First-principles data

LuTi2InC in P4/mmm by DFT-r2SCAN -> density of states within about 0.2 eV of the Fermi energy 0.692 states/eV per atom
SrFePtP$_2$ in No. 119 by DFT-HSE06 -> density of states within about 0.2 eV of the Fermi energy 0.348 states/eV per atom, shear modulus (VRH average) 57.25 GPa, Young's modulus (Voigt–Reuss–Hill average) 143.9 GPa, c$_{11}$ 230.2 GPa, c$_{12}$ 78.03 GPa, c$_{13}$ 56.90 GPa
La$_3$AuZn$_2$ in No. 123 by DFT-PBEsol -> density of states within about 0.2 eV of the Fermi energy 0.998 states/eV per atom, shear modulus (VRH average) 24.40 GPa, Young's modulus (Voigt–Reuss–Hill average) 64.31 GPa, c$_{11}$ 82.01 GPa, c$_{12}$ 51.84 GPa, c$_{13}$ 46.90 GPa
LuZr$_3$In$_2$ in No. 164, cell parameters taken from HfZr$_3$In$_2$ by HSEsol -> density of states within about 0.2 eV of the Fermi energy 0.630 states/eV per atom